Computed values

Within r2SCAN+U, CaFeRuO4 (Pnma) is found to have a density of 4.83 g/cm³.